DFT results

Within r2SCAN, the intermetallic RhZnAl2(114) surface (I4/mmm) (remark: perhaps lowered by a distortion) is found to have a surface formation energy of 0.9 J m⁻².
Within r2SCAN+U, the (110) surface of copper hafnium tantalum oxide Cu3Hf2Ta2O12 (Pn-3) (remark: may be polar) is found to have a surface formation energy of 1.6 J m⁻².
The (011) surface of TaPt3 (Pmmn) was studied in r2SCAN, where its surface formation energy equals 2.1 J m⁻².
The (10-1) surface of Sr2PaN3 (C2/m) was studied in r2SCAN+rVV10, where its surface formation energy equals 0.9 J m⁻².